HSE run on 4H-silicon carbide (P63mc, hexagonal), hydrogen at an interstitial site next to a vanadium-for-silicon substitution, 4H polytype, charge 0, spin 1, on the quasi-cubic site of Si, about Cs symmetry, nucleus: V with 1 H at 1.74 Å and 5 C at 1.97 to 2.54 Å, part of the defect and with the most spin finished: net spin on the atom (in its Voronoi cell) = 1.780 electrons, net s spin on the atom (in its PAW sphere) = 0.014 electrons, net p spin on the atom (in its PAW sphere) = 0.005 electrons, net d spin on the atom (in its PAW sphere) = 1.762 electrons
PBEsol on HSE06 geometries run on monoclinic HfO2 (P21/c), Lu on Hf's site next to Nb on Hf's site, charge +1, spin 1/2, about C1 symmetry, nucleus: Nb with 7 O at 1.89 to 2.25 Å, part of the defect, 3.7 Å from the atom with the most spin finished: net spin on the atom (in its Voronoi cell) = -0.003 electrons